r2SCAN+rVV10 predicts that RuO4 adsorbed on a full inhibitor layer of 1,3-dimethylimidazol-2-ylidene (bound by IMe → C5H7N2* + ½ H2; 3.8 per nm²), less one molecule per cell, on clean Ru(0001) (cell footprint 1.57 nm²) (remark: not checked against measurements) has a molecular adsorption energy (negative if bound) of -4.93 eV.